DFT results

FeSr₃SbO₇ (I4mm) was studied in r²SCAN+U, where its mean Sr Bader volume equals 16.7 Å^3, its mean Fe Bader volume equals 7.6 Å^3, its mean Sb Bader volume equals 8.5 Å^3 and its mean O Bader volume equals 14.1 Å^3.
YbIn2O(BO3)2 (C2) was studied in r2SCAN meta-GGA, where its net magnetic moment μ equals 0.0 μ_B/atom.
RhY₂Si₂ (P4/mbm) was studied in r2SCAN meta-GGA, where its ρλ product along the least favorable axis equals 20.6 ×10⁻¹⁶ Ω m².
PtPdMgY (F4̄3m) was studied in r2SCAN meta-GGA, where its ωp equals 6.13 eV, its vF,rms equals 7.39 ×10⁵ m/s and its ρ0 × λ equals 10.2 ×10⁻¹⁶ Ω m².
BiSrBa₂O₆ (P3̄1c) was studied in r2SCAN meta-GGA, where its barium 5d density of states at the Fermi energy per eV per barium atom equals 0.044, its strontium 4d density of states at the Fermi energy per eV per strontium atom equals 0.10, its bismuth 6s density of states at the Fermi energy per eV per bismuth atom equals 0.002, its bismuth 6p density of states at the Fermi energy per eV per bismuth atom equals 0.004 and its oxygen 2p density of states at the Fermi energy per eV per oxygen atom equals 1.04.
Ac₃NdCs₄S₈ (R3̄m) was studied in r²SCAN+rVV10, where its density of states effective mass for electrons equals 0.85 m₀, its effective DOS Nc (T = 300 K) equals 2e+19 per cm³, its energy distance from the lowest conduction band to the next equals 0.02 eV, its effective mass of a hole (m*h) equals 1.9 m₀, its hole density-of-states effective mass equals 6.2 m₀ and its valence-band effective DOS at 300 K equals 3.9e+20 per cm³.
RuCo₂Ta (P4/mmm) was studied in r2SCAN meta-GGA, where its ωp equals 5.20 eV, its vF,rms equals 5.09 ×10⁵ m/s, its ρ0 × λ equals 9.71 ×10⁻¹⁶ Ω m², its plasma frequency along the direction where it is lowest equals 4.55 eV, its maximum plasma frequency equals 5.50 eV and its resistivity–mean free path product along the best axis equals 8.57 ×10⁻¹⁶ Ω m².
MoNaRb₂OF₅ (Fmm2) was studied in r²SCAN+U, where its volume equals 16 A^3/atom.